Simulation summary

Q: What does RPBE give for the asymmetric ($\bar{1}$ 0 2)/(0 2 $\bar{1}$) GB (θ = 113°) in NiSi with the MnP structure (remark: not checked against measurements)?
A: The grain boundary energy is 1.06 J/m².

Task: estimate the PBEsol result for the Σ5 (110)/(7-10)[001] asymmetric tilt grain boundary in diamond-cubic Si (remark: not checked against measurements).
Answer: grain boundary energy 0.357 J/m²

Task: estimate the HSE06 result for the Σ9 (221)[1-10] symmetric tilt grain boundary in diamond-cubic C (remark: not checked against measurements).
Answer: grain boundary energy 1.298 J/m²

Task: estimate the RPBE result for the Σ19 (331) twin boundary in B20 CoSi (remark: not checked against measurements; the boundary was relaxed in a higher electronic state).
Answer: grain boundary energy 1.413 J/m²

Task: estimate the RPBE result for the (112)[1-10] symmetric tilt grain boundary in θ-CuAl2 (remark: not checked against measurements; a lower structure may exist; sensitive to the k-points).
Answer: grain boundary energy 0.219 J/m²

Task: estimate the PBEsol result for the Σ59 (7-13)[11-2] symmetric tilt grain boundary in bcc W (remark: the same calculation in r2SCAN missed its lab check).
Answer: grain boundary energy 2.909 J/m²

Task: estimate the PBEsol result for the (101)[010] STGB in β-Sn (remark: the same calculation in r2SCAN missed its lab check; sensitive to the k-points).
Answer: grain boundary energy 0.154 J/m²

Q: What does r2SCAN give for the Σ41 (443)[1-10] symmetric tilt grain boundary in fcc Al (remark: this method missed its lab check)?
A: The grain boundary energy is 0.496 J/m² and the excess volume per area is 0.28 Å.

Q: What does r2SCAN give for the Σ29 (520)[001] symmetric tilt grain boundary in CsCl-type NiAl (remark: not checked against measurements)?
A: The grain boundary energy is 1.342 J/m² and the excess volume per area is 0.38 Å.

Task: estimate the r2SCAN result for the Σ25 (710)[001] symmetric tilt grain boundary in bcc Mo (remark: this method missed its lab check).
Answer: grain boundary energy 1.77 J/m² and excess volume per area 0.17 Å

Q: What does RPBE give for the Σ17 (530)[001] symmetric tilt grain boundary in CsCl-type RuAl (remark: not checked against measurements; may depend on the cell's size)?
A: The grain boundary energy is 1.324 J/m².

Q: What does PBEsol give for the bcc-Nb Σ17(410) STGB ([001] tilt axis) (remark: the same calculation in r2SCAN missed its lab check; may depend on the cell's size)?
A: The grain boundary energy is 1.248 J/m².